compound, case, method, remark, "core-level C 1s binding energy (from the Fermi level, calibrated to one measured line) [eV]"
clean (111) surface of iridium, "C atom (in C2H6Si; bonded to 3 H and Si; one of 2 alike) of the adsorbed product of the step SiMe3* → SiMe2* + Me* (earlier: SiMe3(NMe2) dissociates at its bond to NMe2), coverage 0.98 per nm²", r2SCAN ΔSCF on r2SCAN+rVV10 geometries, "its lab check passed, but had no case like this; the product may have lower forms", 283.37